First-principles data

formula, space group, functional, mh* (harmonic average over directions) [mₑ]
CuGaSSe, "Cc, #9", RPBE, 0.255